Simulation summary

nickel germanide (NiGe), (100)-oriented film, approximately 8 Å thick, with Si on the outermost Ge sites by PBE+SOC (remark: doubtful) => density of states within about 0.2 eV of the Fermi level 0.587 states/eV per atom